Calculated properties

transition-state theory on HSE06-D3(BJ)//r2SCAN+rVV10 run on amorphous SiO2 with 4.1 OH per nm², etch step (*O)2Si(OH)2 + HF(g) → (*O)SiF(OH)2 + *OH (HF breaking the Si-O back bond), at a site where one Si atom starts bonded to O at 1.60, O at 1.63, O at 1.64, O at 1.64 Å, 1.45 nm² cell (remark: r2SCAN+rVV10 missed its lab check on barriers; one patch of a glass that a learned potential made; one site of one small amorphous model; the surface is metastable, as it has a lower form) finished: log10 of the unimolecular rate constant in s⁻¹ at 25 °C, adsorbed state to transition state = -9.2, log10 of the unimolecular rate constant in s⁻¹ at 250 °C, adsorbed state to transition state = 0.1, log10 of the unimolecular rate constant in s⁻¹ at 600 °C, adsorbed state to transition state = 5.1